DFT results

La₆Sn₂ON [Fm3̄m]; r2SCAN; density: 6.954 g/cm³; mean distance to the nearest neighbour: 2.741 Å; lattice constant a: 10.17 Å; mean distance from O to its 6 nearest neighbours: 2.562 Å; mean distance from N to its 6 nearest neighbours: 2.522 Å
K₄BeAs₂ [R3̄m]; r2SCAN; density: 2.177 g/cm³; mean distance to the nearest neighbour: 2.813 Å; lattice constant a: 5.674 Å; lattice constant c: 25.87 Å; mean distance from the K site to its first shell of neighbours: 3.843 Å; vs experiment: a = 5.681, c = 25.8 Å
Cd₃Al₃Sb₃SO₂ [Cm]; r2SCAN; density: 4.899 g/cm³; mean distance to the nearest neighbour: 2.212 Å; lattice constant a: 7.174 Å; lattice constant b: 12.45 Å; lattice constant c: 6.846 Å; β of the conventional cell: 110.0 °
fluorite-type MgF₂ [Fm3̄m]; r2SCAN; density: 3.510 g/cm³; mean distance to the nearest neighbour: 2.123 Å; lattice constant a: 4.904 Å; shortest distance from Mg to another atom: 2.123 Å; vs experiment: MgF2 (P42/mnm): density = 3.2 g/cm³ (polycrystal, hot-pressed)
Sc₂CrMn₂Fe [C2/m]; r2SCAN (remark: doubtful); density: 5.259 g/cm³; mean distance to the nearest neighbour: 2.680 Å; lattice constant a: 8.668 Å; lattice constant b: 5.315 Å; lattice constant c: 5.056 Å; β of the conventional cell: 123.5 °
SnPbS₄ [P3m1], (1,1) superlattice; r2SCAN+D3(BJ); density: 5.303 g/cm³; mean distance to the nearest neighbour: 2.624 Å; lattice constant a: 3.731 Å; lattice constant c: 11.80 Å; mean distance from Sn to its 6 nearest neighbours: 2.590 Å; mean distance from Pb to its 6 nearest neighbours: 2.658 Å
SrSi₂ [Pnma]; r2SCAN; density: 3.074 g/cm³; mean distance to the nearest neighbour: 2.680 Å; lattice constant a: 8.593 Å; lattice constant b: 6.486 Å; lattice constant c: 11.15 Å; mean distance from Sr to its 9 nearest neighbours: 3.339 Å; vs experiment: SrSi2 (phase not stated): density = 3.35 g/cm³ (cubic)
Zr4Nb3 [I4/mmm]; r2SCAN; density: 7.389 g/cm³; mean distance to the nearest neighbour: 2.962 Å; lattice constant a: 3.461 Å; lattice constant c: 24.15 Å; mean distance from the Zr site to its 8 nearest neighbours: 3.018 Å
Cd₂Be₃S₃Se₂ [Imm2]; r2SCAN; density: 4.321 g/cm³; mean distance to the nearest neighbour: 2.252 Å; lattice constant a: 3.698 Å; lattice constant b: 3.756 Å; lattice constant c: 28.00 Å; mean distance from the Be site to its 4 nearest neighbours: 2.198 Å
LiGeP [P3m1]; r2SCAN; density: 3.226 g/cm³; mean distance to the nearest neighbour: 2.488 Å; lattice constant a: 3.564 Å; lattice constant c: 5.173 Å; mean distance from the Li site to its 6 nearest neighbours: 2.863 Å
Ag₂ZnSiS₂Se₂ [C2]; HSE06; density: 4.869 g/cm³; mean distance to the nearest neighbour: 2.312 Å; lattice constant a: 13.38 Å; lattice constant b: 5.433 Å; lattice constant c: 5.439 Å; β of the conventional cell: 113.6 °
LiSi₂P₃ [Imm2]; r2SCAN; density: 2.273 g/cm³; mean distance to the nearest neighbour: 2.250 Å; mean distance from Li to its 4 nearest neighbours: 2.427 Å